With rev-vdW-DF2, we obtain for Ru(CH2CHCHCH2)(CO)3_ads on ruthenium (0001) (remark: this method missed its lab check) a chemisorption or physisorption energy (negative if bound) of -4.23 eV and an E_f (vs. Ru(s), CH4(g), H2O(g), H2(g)) of 6.03 eV.
Calculations on Ag on Si's site in diamond cubic Si in Fd-3m (charge -2, spin 1/2, about C1 symmetry, nucleus: Si with 3 Si at 2.31 to 2.36 Å and 1 Ag at 2.40 Å, 3.79 Å from the atom with the most spin) with DD-PBE0 on HSE06 geometries (remark: the isotropic part lacks core polarization) yield an isotropic hyperfine constant a(²⁹Si) of -85.1 MHz and an anisotropic ²⁹Si hyperfine constant b (A∥ = a + 2b) of -15.4 MHz.
Calculations on the gas-phase dissociation Mo(NtBu)(NMe2)2⁻ → Mo(NMe2)2⁻ + NtBu with ωB97M-V//ωB97X-D3(BJ) (remark: not checked against measurements; the double hybrid and the other functionals disagree) yield a dissociation energy at 0 K of 4.66 eV.
Calculations on cobalt at the titanium position (Co_Ti) in Al3Ti in I4/mmm (Al3Ti-type structure) with PBEsol + defect scattering theory (remark: not checked against measurements; it's magnetic in only some functionals) yield an orientationally averaged specific residual resistivity (dilute limit) of 46.5 μΩ cm per at.%.
Calculations on NaAlSi in P4/nmm (r2SCAN structure) with LAK yield a ballistic conductance per unit area across the (001) plane of 0.0141 ×10¹⁵ S/m², a ballistic conductance per unit area across the (100) plane of 0.0769 ×10¹⁵ S/m², a ballistic conductance per unit area across the (110) plane of 0.0865 ×10¹⁵ S/m², a ballistic conductance per unit area across the (101) plane of 0.0687 ×10¹⁵ S/m² and a ballistic conductance per unit area across the (111) plane of 0.0806 ×10¹⁵ S/m².
With r2SCAN-D4//ωB97X-D3(BJ), we obtain for the dipolar dissociation (DD) channel e⁻ + Sn(OAc)2 → [OAc]⁻ + [Sn(OAc)]⁺ + e⁻ (gas phase) (remark: not checked against measurements) a thermochemical threshold at 0 K of 7.71 eV.
Calculations on H2O adsorbed on the bare (111) surface of Ge in a (2×2) adatom plus rest-atom reconstruction (undissociated, 0.60 molecules/nm²) with r2SCAN+rVV10 yield a surface distortion energy of 0.02 eV, an adsorbate strain energy (distortion/interaction analysis) of 0.00 eV, an adsorbate-surface interaction energy relative to the deformed fragments of -0.30 eV, a nonlocal dispersion contribution to the adsorption energy of -0.07 eV, a change in zero-point energy upon adsorption of 0.05 eV and a highest harmonic wavenumber of the adsorbate of 3835 1/cm.
With ωB97M-V//ωB97X-D3(BJ), we obtain for the gas-phase fragmentation reaction [Ni(C2H4)(CO)3]⁺ → [CO]⁺ + Ni(C2H4)(CO)2 (remark: not checked against measurements; the double hybrid and the other functionals disagree) a dissociation energy at 0 K of 7.59 eV.
With PBE0-D3(BJ)/SMD//B3LYP-D4 with no outer waters, we obtain for the aqueous equilibrium [Ag(NH3)3]⁺ + NH3 ⇌ [Ag(NH3)4]⁺ (remark: the same calculation in ωB97M-V/SMD missed its lab check; the method's mean absolute error on like measurements is 8.8 log units) a base-10 logarithm of the binding constant K at 25 °C of -1.6.
Calculations on the bond-breaking step that turns adsorbed CH2NCCH into adsorbed CHCNCH plus hydrogen adatom on Al/Co-terminated CoAl(110) with r2SCAN+rVV10//rev-vdW-DF2 (remark: not checked against measurements; the slab's lower magnetic state isn't used) yield a reaction energy E_rxn, non-interacting separate adsorbates of -0.61 eV.
Calculations on polar orthorhombic (Pca21) ZrO2 with Se on 1.56% of the anion sites (no applied stress or strain, modeled with a Zr32O63Se cell) with r2SCAN (remark: not checked against measurements) yield an orientationally averaged ε_∞ of 5.19.
Calculations on the ligand transfer O* + SOCl2 → O-SOCl* + Cl*, which hands Cl to a top Hf atom (originally bonded to 6 O) on unmodified (-111) face of monoclinic-phase HfO2 (1.31 nm² slab cell) with transition-state theory on HSE06-D3(BJ)//r2SCAN+rVV10 (remark: not checked against measurements; a higher saddle may lie on the way; the ligand ends on another atom; the saddle covers only a later part of the step) yield a log10 of the rate constant (s⁻¹) from the adsorbed state at 150 °C of 11.3, a log10 of the rate constant (s⁻¹) from the adsorbed state at 250 °C of 11.5 and a log10 of the rate constant (s⁻¹) from the adsorbed state at 350 °C of 11.7.
Calculations on a Ga atom (bonded to 6 O; to 5 O without the defect; 3.75 Å from the defect) at an O vacancy holding one H (charge -1; as H on metal; the missing O was bonded to 3 Ga; nearest metals Ga at 1.7 Å, Ga at 1.9 Å, Ga at 2.2 Å, Ga at 2.7 Å and Ga at 3.2 Å) in amorphous Ga2O3 with HSE06 on r2SCAN geometries (remark: such values missed their lab check; a learned potential made the glass; metals trap two of the electrons, and in HSE06 such forms are almost never as stable as charge +1) yield a ⁷¹Ga quadrupole coupling constant (C_Q) of 23.0 MHz.
With ωB97M-V//ωB97X-D3(BJ), we obtain for the gas-phase dissociation SiMe2(iBu)⁺ → SiMe(iBu) + CH3⁺ (remark: not checked against measurements) a dissociation energy at 0 K of 6.52 eV.
With optB88-vdW//rev-vdW-DF2, we obtain for the reaction MoI* + H* → Mo* + HI* on Si-terminated hexagonal MoSi2(10-11) (remark: this method puts whole depositions too far uphill) a reaction energy E_rxn, non-interacting separate adsorbates of 2.28 eV.
With RPBE//PBE0-D3(BJ), we obtain for the gas-phase reaction CH3CHCCCH2 → CH2CCCCH2 + H2 (remark: not checked against measurements) a reaction enthalpy at 298 K of 127.4 kJ mol⁻¹.
Calculations on an O atom (bonded to 3 In at 2.08 to 2.19 Å) in amorphous In-Zn oxide (In:Zn = 5:1) (defect-free, quenched sample 2) with r2SCAN (remark: such values missed their lab check; a learned potential made the glass) yield a ¹⁷O QCC (C_Q) of 4.15 MHz and an asymmetry parameter of the nuclear quadrupole interaction of 0.70.
With rev-vdW-DF2//r2SCAN+rVV10, we obtain for the reaction O-Hf(OEt)3* + H2O → O-Hf(OH)(OEt)2* + EtOH (co-reactant's ligand exchange; following O-H* + Hf(OEt)4 → O-Hf(OEt)3* + EtOH; the grafted Hf is bonded to one O and one OH of the surface) on hydroxylated (101) surface of α-cristobalite SiO2, 4.9 OH nm⁻², all single silanols (in-plane supercell area 1.63 nm²) (remark: r2SCAN+rVV10 missed its lab check on barriers) a surface reaction barrier from the adsorbed reactant, E_act of 0.32 eV, a relative energy of the transition state (zero = separated reactants) of -0.47 eV, a reverse barrier from the adsorbed products of 0.16 eV and a ΔE‡_overall, largest rise from any state to a subsequent one, desorption step included of 1.21 eV.
Calculations on SiOC(CF3)(CHC(CF3)(O))/Ir(211) with rev-vdW-DF2 yield a maximum C-F bond length within the adsorbate of 1.36 Å.
With optB86b-vdW, we obtain for a parallel bilayer of HfS2 on ZrS2 midway between AbC AbC and AbC BcA stacking (sites lettered from the bottom, anions in capitals, strained to a common lattice) (remark: not checked against measurements) an electrostatic potential offset between vacuum plateaus (top minus bottom) of 27.8 mV.
With r2SCAN, we obtain for antipolar orthorhombic (Pbca) Hf0.5Zr0.5O2 with La on 3.12% of the cation sites and Ta on 3.12% of the cation sites (stress-free, one quasi-random Hf15Zr15LaTaO64 cell) (remark: not checked against measurements) a smallest pseudocubic lattice constant of 5.043 Å, an intermediate edge length of the pseudocubic cell of 5.097 Å and a longest pseudocubic lattice constant of 5.259 Å.
With HSE06-D3(BJ)//r2SCAN+rVV10, we obtain for the reaction MoO2Cl2 → MoO2Cl* + Cl* on hydroxylated wurtzite ZnO(0001) (5.6 bridging OH/nm²) (in-plane cell area 1.08 nm²) (remark: not checked against measurements; other bonds change too; the polar slab has an unscreened field) a reaction energy from the separated reactants to the adsorbed products of -3.86 eV.
Calculations on an Al atom (in C2H6Al; bonded to H and 2 C, and to 2 Ni of the surface) of reacted AlMe3 (split into C2H6Al (on Ni and Si) and CH3 (on Si)) on pristine NiSi(010) in the Pnma setting with b as the smallest lattice parameter (surface concentration Γ = 0.89 nm⁻²) with PBEsol ΔSCF on r2SCAN+rVV10 geometries (remark: its lab check passed, but had no case like this; the thin slab distorts; the surface is metastable, as it has a lower form; its calibration, in a metal, may not carry over; other products may be lower) yield a BE(Al 2p3/2) relative to the Fermi edge with single-line experimental calibration of 72.36 eV.
Calculations on the reaction AlMe2(OiPr) → C5H12AlO* + H* (by C-H scission; AlMe2(OiPr) = isopropoxodimethylaluminium) on bare Mo(110) slab (1.12 nm² supercell, gas pressure 10 Pa) with transition-state theory on optB88-vdW//r2SCAN+rVV10 (remark: r2SCAN+rVV10 missed its lab check on sticking probabilities; a lower path may exist; other bonds change too; with estimated vibrations) yield a log10 of the net turnover frequency in s⁻¹ at 150 °C, neglecting competing reactions of 4.4, a log10 of the net turnover frequency in s⁻¹ at 250 °C, neglecting competing reactions of 4.3, a log10 of the net turnover frequency in s⁻¹ at 350 °C, neglecting competing reactions of 4.3 and a log10 of the net turnover frequency in s⁻¹ at 450 °C, neglecting competing reactions of 4.3.
With optB88-vdW//rev-vdW-DF2, we obtain for Ti(CH3)_ad → Ti(CH2)_ad + H_ad on Al-terminated γ-TiAl (110) (remark: the same calculation in rev-vdW-DF2 missed its lab check; the barrier may be too low, as DFT didn't follow the whole path) an E_TS − E_IS, with the adsorbed reactant as initial state of 0.82 eV.
With PBEsol on r2SCAN geometries, we obtain for vacancy-mediated migration of cobalt in TiSi2 in Fddd (occupying the Ti lattice site, associated with a missing Ti atom, lattice constants in the order c > b > a) (remark: not checked against measurements; a structure wasn't relaxed in its final electronic state) a binding energy of the solute–vacancy pair (positive values mean binding) of 0.45 eV.
With PBE0-D3(BJ)//ωB97X-D3(BJ), we obtain for the gas-phase dissociative electron attachment e⁻ + ZnH(OtBu) → Zn(OtBu)⁻ + H (remark: not checked against measurements) a thermochemical threshold at 0 K of 1.69 eV.
Calculations on an O atom (bonded to 2 In and 1 Ga; 2.64 Å from the defect) at interstitial H (charge -1; as a hydroxyl; nearest metals In at 2.6 Å, In at 2.7 Å, In at 3.0 Å, Zn at 3.0 Å and In at 3.2 Å) in amorphous multicomponent oxide with In, Ga and Zn cations in a mole ratio of 4:2:3 with r2SCAN (remark: not checked against measurements; a learned potential made the glass; metals trap two of the electrons, and in HSE06 such forms are almost never as stable as charge +1; without the cell's charged background, about 0.2 eV higher per unit of positive charge; with the core hole its sign may differ) yield an initial-state O 1s binding energy relative to the average for oxygen in the defect-free film of -0.26 eV and an O 1s binding energy shift in the initial-state approximation, relative to the same atom without the defect of 0.10 eV.
Calculations on the bare, unpassivated (001) surface of the monoclinic polymorph of WO3 with HSE06 ΔSCF on r2SCAN+rVV10 geometries (remark: its lab check passed, but had no case like this) yield an O 1s core-level binding energy of an interior atom about 8 Å below the surface (relative to vacuum, calibrated against one experimental peak) of 536.98 eV.
With RPBE ΔSCF on r2SCAN+rVV10 geometries, we obtain for a Cl atom (bonded to Mo, and to Al of the surface; one of 4 alike) of intact adsorbed MoCl5 on bare NiAl (110) substrate (surface concentration Γ = 1.08 nm⁻²) (remark: its lab check passed, but had no case like this; may be in another magnetic state) a BE(Cl 2p3/2) relative to the Fermi edge with single-line experimental calibration of 198.07 eV.
With HSE06 on r2SCAN geometries, we obtain for an O atom (bonded to 3 In; 2.84 Å from the defect) at interstitial H (charge -1; as H on metal; nearest metals Ga at 1.5 Å, In at 2.3 Å, In at 2.9 Å, In at 3.1 Å and In at 3.3 Å) in amorphous In-Ga-Zn oxide (In:Ga:Zn = 2:1:1) (remark: such values missed their lab check; a learned potential made the glass; usually not the lowest form at this charge; includes a lasting rearrangement of the glass) a ¹⁷O QCC (C_Q) of 5.87 MHz.
With ωB97X-D3(BJ), we obtain for the gas-phase reaction SnCl2 + CH3OH → Sn(CH3O)Cl + HCl a Δ_rS(298 K, 1 bar) of -14.6 J/(mol K) and a ΔZPVE from reactants to products of -10.3 kJ mol⁻¹.